1. TiGe2 in #180, (0001) surface, 11.3 Å slab: HSE (remark: doubtful: it includes the strain energy of another functional's geometry) specific surface energy 1.73 J m⁻²
2. ordered Cd0.25Zn0.75Te in #160, (11-20) surface, 4.4 Å slab: HSE specific surface energy 0.19 J m⁻²
3. Al4Ti2Hf in #139, (101) surface, 12.4 Å slab: r²SCAN+SOC specific surface energy 1.85 J m⁻²
4. FeWBaP2 in #119, (100) surface, 5.8 Å slab: PBEsol+SOC specific surface energy 1.59 J m⁻²
5. WTi2ZrN2 in #38, (010) surface, 10.4 Å slab: DFT-LDA (remark: doubtful: it includes the strain energy of another functional's geometry) specific surface energy 2.49 J m⁻²
6. RuW4V5 in #123, (110) surface, 8.6 Å slab: r²SCAN specific surface energy 3.14 J m⁻²
7. NbPtGe in Pnma, (001) surface, 15.0 Å film: r²SCAN+SOC (remark: doubtful: it includes the strain energy of another functional's geometry) specific surface energy 1.86 J m⁻²
8. Rb2SiH5F in #107, (100) surface, 8.6 Å slab: GGA-PBEsol specific surface energy 0.20 J m⁻²
9. In2AgBa2 in #12, (010) surface, 7.8 Å slab: HSE (remark: doubtful: it includes the strain energy of another functional's geometry) specific surface energy 0.54 J m⁻²
10. Al5Ni4Ta in #123, (101) surface, 11.2 Å slab: r²SCAN+rVV10 (remark: doubtful: it includes the strain energy of another functional's geometry) specific surface energy 2.68 J m⁻²
11. Pd3Ge in Pnma, (010) surface, 3.9 Å film: GGA-PBEsol specific surface energy 1.80 J m⁻²
12. AuCuNi3Sn2 in Cm, (010) surface, 7.8 Å film: r²SCAN specific surface energy 1.16 J m⁻²
13. AlZnZr2 in #38, (010) surface, 10.1 Å slab: HSE12s (remark: doubtful: it includes the strain energy of another functional's geometry) specific surface energy 1.86 J m⁻²
14. ZnAgPt2Sc4 in #166, (11-20) surface, 11.6 Å slab: AM05 (remark: doubtful: it includes the strain energy of another functional's geometry) specific surface energy 1.43 J m⁻²
15. UNa2O3 in #12, (010) surface, 5.1 Å slab: optB86b-vdW+U+SOC (remark: doubtful: it includes the strain energy of another functional's geometry) specific surface energy 1.48 J m⁻²
16. InNiCoHf in #216, (110) surface, 8.7 Å slab: AM05 (remark: doubtful: it includes the strain energy of another functional's geometry) specific surface energy 1.92 J m⁻²